Simulation summary

CdHgZn2S4 (Pm) / PBEsol / average S-site bond length (4 nearest neighbors): 2.431 Å